Computed values

Within HISS, a Cl substitutional on C in 4H-SiC (at the h site of C, total magnetic moment 1 μ_B for q = 0 and 0 μ_B for q = -1) (remark: this method missed its lab check) is found to have an acceptor ionization energy (0/−) of 3.21 eV and a (0/−) defect level below the bottom of the conduction band of 0.47 eV. A Zr vacancy defect in ordered Hf0.5Zr0.5O2 [Pc] (N↑ − N↓ equivalent to 0 μB at q = 0 and 1 μB at q = -1) was studied in DD-r2SCAN (remark: the same atoms are lower as another defect), where its acceptor ionization energy (0/−) equals 1.73 eV and its (0/−) defect level below the bottom of the conduction band equals 4.60 eV. Within dielectric-dependent range-separated hybrid r2SCAN, Ni atom adsorbed on the surface of a freestanding 1T-SnS2 monolayer (remark: the defect holds the carrier little better than the perfect sheet does; a charge is only barely stable; such values missed their lab check) is found to have a (2+/+) defect level above the top of the valence band of 0.64 eV, a (2+/+) defect level below the bottom of the conduction band of 2.94 eV and a position of the +2/+1 defect transition level relative to E_vac of -7.38 eV. Within hybrid DFT (HSE06), Mo in an interstitial position in cubic Dy2O3 (remark: a lower state may be missing; less sure for a partly filled d or f shell; an unsure finite-size correction; the host's gap may be too narrow; this method missed its lab check) is found to have a (6+/5+) defect level above the top of the valence band of 0.64 eV and a (6+/5+) defect level below the bottom of the conduction band of 4.83 eV. Si on Hf's site next to a vacancy of O in monoclinic HfO2 [P21/c] (in its lowest form at each charge) was studied in DFT (r2SCAN) (remark: not checked against measurements), where its acceptor ionization energy (0/−) equals 3.68 eV, its ∂(ε(0/-1) − E_VBM)/∂P equals 11 meV/GPa and its pressure coefficient of the (0/-1) transition level relative to the conduction band, as depth below the CBM equals -6 meV/GPa. Within DD-RSH-CAM, interstitial N in monoclinic ZrO2 [P21/c] (remark: a lower state may be missing; a charge may not be stable; this method missed its lab check) is found to have a (+/0) defect level above the top of the valence band of 3.23 eV, a donor ionization energy (+/0) of 3.06 eV, an acceptor ionization energy (0/−) of 3.27 eV and a (0/−) defect level below the bottom of the conduction band of 3.02 eV. Within DFT (r2SCAN), a N substitutional on O complexed with a F substitutional on O in α-Al2O3 [R-3c] (minimum-energy configuration at every charge state) (remark: its two charges lie on unlike sites or axes; not checked against measurements) is found to have a (+/0) defect level above the top of the valence band of 1.65 eV, a ∂(ε(+1/0) − E_VBM)/∂P of 0 meV/GPa and a pressure coefficient of the (+1/0) transition level relative to the conduction band, as depth below the CBM of 50 meV/GPa. A Sb substitutional on N in beta-Si3N4 [P63/m] (N site with 3 Si ligands, mean bond length 1.74 Å, net spin moment 1 μB when the charge is -1 and 0 μB when it is -2, metastable geometry at charge -2) was studied in DD-r2SCAN (remark: it has rearranged away from the named sites; one charge is never the lowest (negative U)), where its (−/2−) defect level above the top of the valence band equals 5.27 eV and its (−/2−) defect level below the bottom of the conduction band equals 1.68 eV. Within dielectric-dependent range-separated hybrid r2SCAN, Cu adatom on free-standing monolayer 2H-MoS2 (remark: depends on the cell's size; such values missed their lab check) is found to have an acceptor ionization energy (0/−) of 2.87 eV, a (0/−) defect level below the bottom of the conduction band of -0.12 eV and a position of the 0/-1 defect transition level relative to E_vac of -3.79 eV. O interstitial in amorphous InGaZnO4 (cooling rate 270 K/ps) (at a site where it rests at charge 0 as a peroxide ion, with O bonded to In at 2.16 Å, In at 2.19 Å, Zn at 2.37 Å, and O bonded to Zn at 1.96 Å, Zn at 2.06 Å) was studied in DFT (r2SCAN) (remark: a learned potential made the glass; not checked against measurements, and a related check on crystals missed; one site in one model), where its (0/2−) defect level above the top of the valence band equals 0.65 eV. Ru in an interstitial position in c-BAs was studied in DD-RSH-CAM (remark: a lower state may be missing; less sure for a partly filled d or f shell; a charge may not be stable; this method missed its lab check), where its acceptor ionization energy (0/−) equals 1.73 eV and its (0/−) defect level below the bottom of the conduction band equals 0.07 eV. Within DFT (r2SCAN), an O vacancy defect complexed with a N substitutional on O in rutile GeO2 [P42/mnm] (minimum-energy configuration at every charge state) (remark: not checked against measurements) is found to have a (2+/+) defect level above the top of the valence band of 0.47 eV, a ∂(ε(+2/+1) − E_VBM)/∂P of -6 meV/GPa and a pressure coefficient of the (+2/+1) transition level relative to the conduction band, as depth below the CBM of 58 meV/GPa. Within dielectric-dependent range-separated hybrid r2SCAN, P on Se's site in free-standing monolayer 1T-SnSe2 (remark: the same atoms are lower as another defect; one charge is never the lowest in HSE06 (negative U); such values missed their lab check) is found to have a (+/0) defect level above the top of the valence band of 1.30 eV, a donor ionization energy (+/0) of 1.06 eV and a position of the +1/0 defect transition level relative to E_vac of -5.74 eV. Within DD-r2SCAN, an O interstitial in cubic In2O3 (N↑ − N↓ equivalent to 1 μB at q = +1 and 0 μB at q = 0) is found to have a (+/0) defect level above the top of the valence band of 1.46 eV and a donor ionization energy (+/0) of 2.06 eV. Se-substitutional Ga in freestanding ML 2H-MoSe2 was studied in rev-vdW-DF2 (remark: such values missed their lab check), where its (+/0) defect level above the top of the valence band equals 0.51 eV, its donor ionization energy (+/0) equals 0.99 eV, its position of the +1/0 defect transition level relative to E_vac equals -5.03 eV, its acceptor ionization energy (0/−) equals 0.72 eV, its (0/−) defect level below the bottom of the conduction band equals 0.78 eV and its position of the 0/-1 defect transition level relative to E_vac equals -4.82 eV. Within rev-vdW-DF2, Mn on Zr's site in free-standing monolayer 1T-ZrS2 (remark: such values missed their lab check) is found to have a (2+/0) defect level above the top of the valence band of -0.39 eV, a (2+/0) defect level below the bottom of the conduction band of 1.53 eV and a position of the +2/0 defect transition level relative to E_vac of -6.99 eV.